{"compound": "monoclinic Al7BN8", "space_group": "Cm", "system": "Ta_B center, ordered phase of the alloy, optimal growth conditions for incorporation, chemical potentials of -0.86 eV (Ta) and -0.91 eV (B) relative to their elemental references", "method": "r2SCAN with HSE06 band edges", "remark": "the host itself is unstable; the chemical potentials are unsure; not converged with the cell's size; not checked against measurements", "energy of formation for net charge -4 with the electron chemical potential at the VBM [eV]": 22.10, "defect formation enthalpy with the Fermi energy at midgap [eV]": -0.59}
{"compound": "monoclinic hafnium oxide", "space_group": "P2_1/c", "system": "Fe_Hf center, net magnetization 6 μB (q = +2), 5 μB (q = +1)", "method": "HSE", "remark": "the same atoms are lower as another defect; the spin is unsure; such energies were too low in their lab check", "vertical photoluminescence energy for electron capture at charge +2 [eV]": 4.24}
{"compound": "Al2O3/In0.5Ga0.5As(001) with the substrate ending in a cation plane", "system": "As atom (bonded to 2 Ga at 2.42 to 2.49 Å and 2 In at 2.64 to 2.66 Å; 4.0 Å from the defect's centre; 7.8 Å into the In0.5Ga0.5As from the interface) at an As vacancy (charge +1; 7.9 Å into the In0.5Ga0.5As from the interface) in a stack", "method": "HSE06 ΔSCF", "remark": "atoms' shifts narrowly missed their lab check; one small model of the interface; the alloy is an ordered stand-in", "As 3d core-level shift (CLS) referenced to the same atom in the defect-free cell [eV]": 0.42}
{"compound": "CuAu-I Ga0.5Al0.5As", "system": "Sc_Ga center, chemically ordered alloy", "method": "HSE", "r_min(Sc–As), charge state q = 0 [Å]": 2.60, "distance of the Sc atom from the lattice site, charge 0 [Å]": 0.03}